Simulation summary

CrMn2Ru [P4/mmm, #123]
functional: r2SCAN
imaginary part of the interband dielectric function at 3 eV: 24
imaginary part of the interband dielectric function at 5 eV: 11

Ba3SnAs4 [Pnma, #62]
functional: r2SCAN+rVV10
arsenic 4s band centre (filled states only, valence band top at zero): -9.93 eV
n(As 4p) per atom summed over filled states: 4.3
arsenic 4p band centre (filled states only, valence band top at zero): -1.82 eV

Ca6ZnGa3 [P21/m, #11]
functional: r2SCAN
product of resistivity and electron mean free path along the least favourable axis: 113 ×10⁻¹⁶ Ω m²

Ba4Sr4Ca5 [I4/m, #87]
functional: r2SCAN
abs(C_Q) for Sr: 12.0 MHz
highest NQR transition frequency for Sr: 1.99 MHz

CsHg2AuCl8 [P-1, #2]
functional: r2SCAN+rVV10
ΔE_hull: 53 meV per atom
E_coh per atom: 2.35 eV per atom
crystal density: 4.61 g/cm3
formation enthalpy with spin-orbit coupling: -0.977 eV per atom

Na2AgPaBr8 [P2/m]
functional: r2SCAN+rVV10 shifted to the HSE06 gap
refractive index extrapolated to infinite wavelength: 1.91
optical permittivity ε_opt: 3.66
RI at 589 nm: 2.04
birefringence in the long-wavelength limit: 0.101
birefringence Δn at 589 nm: 0.232
absorption threshold for vertical transitions at α = 1 μm⁻¹: 2.31 eV

Au2P2Se6 [C2/m, #12]
functional: r2SCAN+rVV10
C44: 11.4 GPa
C55: 3.1 GPa
C66: 10.8 GPa
C15: 1.1 GPa
C25: -2.8 GPa
C35: -0.5 GPa

LaCr(AsO4)2 [P-3m1, #164]
functional: r2SCAN+U shifted to the HSE06 gap
ordinary-ray index of refraction at a wavelength of 589 nm: 1.84
RI at 589 nm (along c): 1.87

Pd5CdAl4 [P4/mmm, #123]
functional: r2SCAN
unscreened intraband plasma energy: 7.36 eV
smallest principal value of unscreened ħω_p: 6.87 eV
lowest plasmon energy: 16.53 eV
plasmonic FOM (−Re ε/Im ε) at 633 nm: 2.5
total solar absorptance of an opaque surface: 26 %
visible light transmittance of a 10 nm film: 63 %

Nb4O5 [P42/nmc]
functional: r2SCAN shifted to the HSE06 gap
ordinary-ray index of refraction at a wavelength of 589 nm: 3.98
RI at 589 nm (along c): 3.75

C12H15Cl2CoN4O [P-1]
functional: r2SCAN+rVV10
cobalt electric field gradient (V_zz): 4.72 ×10²¹ V/m²
EFG asymmetry parameter η at the Co site: 0.67
abs(C_Q) for Co: 47.9 MHz
highest NQR transition frequency for Co: 9.78 MHz
oxygen electric field gradient (V_zz): -14.0 ×10²¹ V/m²
EFG asymmetry parameter η at the O site: 0.85

BaSr2In2 [P4/mbm, #127]
functional: r2SCAN
PDOS(E_F) of barium 5d orbitals per eV per atom of Ba: 0.70
PDOS(E_F) of strontium 4d orbitals per eV per atom of Sr: 0.47
PDOS(E_F) of indium 5s orbitals per eV per atom of In: 0.020
PDOS(E_F) of indium 5p orbitals per eV per atom of In: 0.84

TlCe(SO4)2 [R-3m, #166]
functional: r2SCAN+U
saturation magnetization: 0.068 T

Cu3InTe4 [P-4m2]
functional: r2SCAN+rVV10
density of states at the Fermi level: 0.44 per eV per atom

La2Co4GeSi3 [P4mm, #99]
functional: r2SCAN
theoretical bandgap: 0.0 eV

LaEu2SnN [P4/mmm]
functional: r2SCAN+rVV10
bare plasma frequency ω_pl: 0.96 eV
Fermi velocity v_F (rms): 1.26 ×10⁵ m/s
ρ_0λ product: 96.9 ×10⁻¹⁶ Ω m²
minimum plasma energy ħω_p: 0.81 eV
Drude plasma energy (maximum over directions): 1.02 eV
ρλ product along the best axis: 87.8 ×10⁻¹⁶ Ω m²